The (001) surface of Pt2HfSi (Cmcm) (ending in Pt over Pt) was studied in r2SCAN meta-GGA, where its vacuum work function equals 4.67 eV.

Within r2SCAN meta-GGA, a (10$\bar{1}$0)-oriented surface of ditungsten carbide (P$\bar{3}$1m) (W$_{2}$C termination above W$_{2}$C) is found to have a vacuum work function of 4.29 eV. Experiment gives W2C (phase not stated) a work function of 4.58 eV (Richardson constant 190 A/cm2K2).

Within r2SCAN meta-GGA, a (102)-oriented surface of calcium magnesium silicide (CaMg$_{4}$Si$_{3}$) (P4/mmm) (Mg termination above Si) is found to have a vacuum work function of 3.75 eV.

Within r2SCAN meta-GGA, a (101)-oriented surface of LaAuAl$_{3}$ intermetallic (I4mm) (Al termination above Al and Au) is found to have a vacuum work function of 4.43 eV.

A (10$\bar{1}$1)-oriented surface of titanium tantalum carbide (TiTaC$_{2}$) (R$\bar{3}$m) (Ti termination above C) was studied in r2SCAN meta-GGA, where its vacuum work function equals 3.15 eV.

Within r2SCAN meta-GGA, a (001)-oriented surface of lanthanum iron germanide (LaFe$_{2}$Ge$_{2}$) (I4/mmm) (La termination above Ge) is found to have a vacuum work function of 2.38 eV.

Within r2SCAN meta-GGA, the (001) surface of Sr2RhPdGa4 (Amm2) (ending in Sr over 2 Ga and Pd) is found to have a vacuum work function of 2.11 eV.

Within r2SCAN meta-GGA, a (101)-oriented surface of tetragonal BaNi$_{2}$P$_{4}$ (Ba termination above NiP) is found to have a vacuum work function of 1.53 eV.

A (111)-oriented surface of rock-salt indium monotelluride (In termination above Te) was studied in r²SCAN+rVV10, where its vacuum work function equals 4.15 eV.

Within r2SCAN meta-GGA, a (100)-oriented surface of palladium bismuth sulfide (Pd$_{3}$Bi$_{2}$S$_{2}$) (I2$_{1}$3) (Pd$_{2}$Bi$_{4}$ termination above PdS$_{2}$) is found to have a vacuum work function of 4.17 eV.

A (11$\bar{2}$0)-oriented surface of La$_{3}$Pd$_{4}$ intermetallic (R$\bar{3}$) (La termination above Pd) was studied in r2SCAN meta-GGA, where its vacuum work function equals 2.62 eV.

Within r2SCAN meta-GGA, a (110)-oriented surface of pyrochlore La$_{2}$Ir$_{2}$O$_{7}$ (2 O termination above LaIr) is found to have a vacuum work function of 3.74 eV.